bare TiN(100), reaction Ru(EtCp)2 → C14H17Ru* + H* (by C-H scission, on the surface's metal atoms; Ru(EtCp)2 = bis(ethylcyclopentadienyl)ruthenium) at a full inhibitor layer of 1,3-dimethylimidazol-2-ylidene (bound by IMe → C5H7N2* + ½ H2; 3.4 per nm²), 1.78 nm² cell, gas at 10 Pa; transition-state theory on optB88-vdW//r²SCAN+rVV10 (remark: not checked against measurements; assumes that the H is carried off; its electronic state is in doubt; other bonds change too; with estimated vibrations); log10 of the net rate per site in s⁻¹ at 150 °C, for this reaction in the absence of competing ones: -13.3; log10 of the net rate per site in s⁻¹ at 250 °C, for this reaction in the absence of competing ones: -11.0; log10 of the net rate per site in s⁻¹ at 350 °C, for this reaction in the absence of competing ones: -9.3
bare Ru(0001), reaction Mo(NtBu)2(NMe2)2 → Mo(NtBu)(NMe2)2* + NtBu* (Mo(NtBu)2(NMe2)2 = bis(tert-butylimido)bis(dimethylamido)molybdenum), 1.57 nm² cell, gas at 10 Pa; transition-state theory on r²SCAN+rVV10 (remark: this method missed its lab check on sticking probabilities; other bonds change too; with estimated vibrations); log10 of the net rate per site in s⁻¹ at 150 °C, for this reaction in the absence of competing ones: 4.2; log10 of the net rate per site in s⁻¹ at 250 °C, for this reaction in the absence of competing ones: 4.1; log10 of the net rate per site in s⁻¹ at 350 °C, for this reaction in the absence of competing ones: 4.1; log10 of the net rate per site in s⁻¹ at 450 °C, for this reaction in the absence of competing ones: 4.0
methylated a-SiO₂ representing SiOCH, with surface densities of 2.8 nm⁻² for Si-CH₃ and 1.4 nm⁻² for OH, reaction O-H* + HfCp2Cl2 → O-Hf(C5H5)Cl2* + CpH (HfCp2Cl2 = dichlorobis(cyclopentadienyl)hafnium), 1.45 nm² cell, gas at 10 Pa; transition-state theory on rev-vdW-DF2//r²SCAN+rVV10 (remark: this method missed its lab check on sticking probabilities; a lower path may exist; one patch of a glass that a learned potential made; the slab may have a lower form; with estimated vibrations); log10 of the net rate per site in s⁻¹ at 150 °C, for this reaction in the absence of competing ones: -7.4; log10 of the net rate per site in s⁻¹ at 250 °C, for this reaction in the absence of competing ones: -6.5; log10 of the net rate per site in s⁻¹ at 350 °C, for this reaction in the absence of competing ones: -5.9; log10 of the net rate per site in s⁻¹ at 450 °C, for this reaction in the absence of competing ones: -5.4
a-Si₃N₄ with 4.3 NH₂/nm² and 4.3 NH/nm², reaction N-H* + Hf(OiPr)4 → N-Hf(OiPr)3* + iPrOH (Hf(OiPr)4 = tetraisopropoxohafnium) at a full inhibitor layer of acetic acid (bound by AcOH + NH2* → C2H3O2* + NH3; 4.3 per nm²), 1.16 nm² cell, gas at 10 Pa; transition-state theory on rev-vdW-DF2//r²SCAN+rVV10 (remark: not checked against measurements; crowded by its periodic images; its edge-sharing tetrahedra may be unusually reactive; one patch of a glass that a learned potential made; the slab has a lower form; with estimated vibrations); log10 of the net rate per site in s⁻¹ at 150 °C, for this reaction in the absence of competing ones: -17.2; log10 of the net rate per site in s⁻¹ at 250 °C, for this reaction in the absence of competing ones: -15.3; log10 of the net rate per site in s⁻¹ at 350 °C, for this reaction in the absence of competing ones: -13.9
non-crystalline Al₂O₃ with 7.2 surface OH groups per square nanometer, reaction APTES → C9H22NO3Si* + H* (by N-H scission; APTES = (3-aminopropyl)triethoxysilane), 1.11 nm² cell, gas at 10 Pa; transition-state theory on optB88-vdW//r²SCAN+rVV10 (remark: r2SCAN+rVV10 missed its lab check on sticking probabilities; crowded by its periodic images; one patch of a glass that a learned potential made; the product can fall back, so it assumes a further step that takes 1 s; the slab has a lower form; with estimated vibrations); log10 of the net rate per site in s⁻¹ at 150 °C, for this reaction in the absence of competing ones: -14.5; log10 of the net rate per site in s⁻¹ at 250 °C, for this reaction in the absence of competing ones: -12.0; log10 of the net rate per site in s⁻¹ at 350 °C, for this reaction in the absence of competing ones: -10.2; log10 of the net rate per site in s⁻¹ at 450 °C, for this reaction in the absence of competing ones: -9.8
non-crystalline HfO₂ with 6.7 surface OH groups per square nanometer, reaction O-H* + Ru(dmbd)(CO)3 → O-Ru(CO)3(dmbd·H)* (Ru(dmbd)(CO)3 = tricarbonyl(2,3-dimethylbutadiene)ruthenium), 1.19 nm² cell, gas at 10 Pa; transition-state theory on HSE06-D3(BJ)//r²SCAN+rVV10 (remark: r2SCAN+rVV10 missed its lab check on sticking probabilities; a lower path may exist; one patch of a glass that a learned potential made; the product can fall back, so it assumes a further step that takes 1 s; with estimated vibrations); log10 of the net rate per site in s⁻¹ at 150 °C, for this reaction in the absence of competing ones: -13.0; log10 of the net rate per site in s⁻¹ at 250 °C, for this reaction in the absence of competing ones: -12.9; log10 of the net rate per site in s⁻¹ at 350 °C, for this reaction in the absence of competing ones: -13.1; log10 of the net rate per site in s⁻¹ at 450 °C, for this reaction in the absence of competing ones: -13.3
bare Cu(111), reaction [C5H7N2]* + Ru(tmm)(CO)3 → [C5H7N2]Ru(tmm)(CO)2* + CO (Ru(tmm)(CO)3 = tricarbonyl(trimethylenemethane)ruthenium) at a full inhibitor layer of 1,3-dimethylimidazol-2-ylidene (bound by IMe → C5H7N2* + ½ H2; 3.4 per nm²), 1.48 nm² cell, gas at 10 Pa; transition-state theory on optB88-vdW//r²SCAN+rVV10 (remark: not checked against measurements; from a constrained structure, not a true saddle; the final products' energy is unknown; with estimated vibrations); log10 of the net rate per site in s⁻¹ at 150 °C, for this reaction in the absence of competing ones: -42.6; log10 of the net rate per site in s⁻¹ at 250 °C, for this reaction in the absence of competing ones: -34.6; log10 of the net rate per site in s⁻¹ at 350 °C, for this reaction in the absence of competing ones: -29.1
clean Mo(110) surface, reaction MoO2Cl2 → MoO2Cl* + Cl* at a full inhibitor layer of CF3COOH (bound by CF3COOH → C2OF3* + O* + ½ H2; 3.9 per nm²), 1.54 nm² cell, gas at 10 Pa; transition-state theory on rev-vdW-DF2//r²SCAN+rVV10 (remark: not checked against measurements; the product can fall back, so it assumes a further step that takes 1 s; with estimated vibrations); log10 of the net rate per site in s⁻¹ at 250 °C, for this reaction in the absence of competing ones: -11.1; log10 of the net rate per site in s⁻¹ at 400 °C, for this reaction in the absence of competing ones: -11.8; log10 of the net rate per site in s⁻¹ at 550 °C, for this reaction in the absence of competing ones: -12.2